Simulation summary

1. third transition state in the aqueous cleavage of the Si-N bond of Si(OSiH3)(NH2)2-NHSiH3 (a cluster model of silicon oxynitride) by HO2⁻ (keeping its O-O bond), 3 further explicit waters, etchant at 1 mol/L, associative path; at this point: Si-N breaks: ωB97M-V/SMD//B3LYP-D4 bond order (Wiberg) of the Si–N linkage to the departing fragment 0.18, central Si atomic charge (IAO) 1.77 e, IAO-derived partial atomic charge on the N being displaced -1.01 e